Calculated properties

formula; space group; case; theory; result
PtPd4Ni4; I4/mmm; neutral O interstitial, 27-atom cell; r²SCAN; "density of states within about 0.4 eV of the Fermi level 0.843 states/eV per atom; spin polarisation near the Fermi level -65.36 %; net spin moment of the cell 17.08 μB; largest spin moment on one atom 1.111 μB"
La2Pd4AuSb3; C222; -; MS0; density of states within about 0.4 eV of the Fermi level 0.427 states/eV per atom
Ti23PdIr8; I-4m2, no. 119; -; GGA-PBEsol; density of states within about 0.4 eV of the Fermi level 1.212 states/eV per atom
Ni3GeSi2; P21/m; neutral Ge vacancy, 24-atom cell; HISS; density of states within about 0.4 eV of the Fermi level 0.177 states/eV per atom
Sc3Te2S2; P-1, no. 2; bromine dopant on a sulfur site (Br_S), sublattice concentration 1/10; HSEsol; density of states within about 0.4 eV of the Fermi level 0.290 states/eV per atom
AlB2-type MgB2; P6/mmm; -; r2SCAN+D4; density of states within about 0.4 eV of the Fermi level 0.204 states/eV per atom
Hf3Ir2CuAl3; P31m, no. 157; -; HSE; density of states within about 0.4 eV of the Fermi level 0.214 states/eV per atom
NbV2; Fd-3m; W substituting for Nb, 1 in 8; HSE12; density of states within about 0.4 eV of the Fermi level 0.851 states/eV per atom